Computed values

| Crystal | Space group | Functional | Remark | Formation energy [eV/atom] | experimental value |
|---|---|---|---|---|---|
| HfSSe2TeW | P3m1, #156 | SevenNet-l3i5 (machine-learned potential) | doubtful: it includes the strain energy of another functional's geometry | -0.80 | - |
| AsSeU | P4/nmm, #129 | DFT (r2SCAN) | - | -1.34 | - |
| Ge5Nb2SiV | C2, #5 | DFT (LDA) | doubtful: it includes the strain energy of another functional's geometry | -0.39 | - |
| ZrO2 | Pca21 | SevenNet-0 (machine-learned potential) | - | -3.35 | ZrO2 (phase not stated): formation enthalpy = -3.803 eV/atom (298 K) |